C6H8F4Hg2N2 (space group P-1, No. 2)
functional: rVV10
remark: without LO-TO splitting
highest-frequency Γ mode without LO–TO splitting: 3132 cm⁻¹